DFT (r2SCAN) run on FeAsS (P21/c), at 3 GPa finished: d_max from Fe to its first coordination shell = 2.653 Å, relative volume variation = -1.843 %
DFT (r2SCAN) run on FeMnNb₄Ta₄ (Cmmm), uniaxially strained by +2.4% along [010] finished: d_max from Fe to its first coordination shell = 2.701 Å, strain averaged over the two transverse directions = -0.627 %
DFT (r2SCAN) run on AuCo₂Fe₂Ti (Imm2), ε_biax = +1% in the (001) plane (remark: doubtful) finished: d_max from Fe to its first coordination shell = 2.460 Å, out-of-plane strain normal to (001) = -0.928 %
DFT (r2SCAN) run on B₂FeMn (Amm2) finished: d_max from Fe to its first coordination shell = 2.201 Å
DFT (r2SCAN) run on Fe9Ge (C2/m), at 5 GPa finished: d_max from Fe to its first coordination shell = 2.944 Å, relative volume variation = -2.667 %
DFT (r2SCAN) run on FeCr2S4 (C2/m), at 3 GPa finished: d_max from Fe to its first coordination shell = 2.265 Å, relative volume variation = -2.280 %
DFT (r2SCAN) run on iron monoaluminide (Imma), under 4 GPa (remark: doubtful: the cells may differ in a second way, such as a distortion that only some of them made, so their differences needn't come from the stated change) finished: d_max from Fe to its first coordination shell = 3.106 Å, relative volume variation = -2.009 %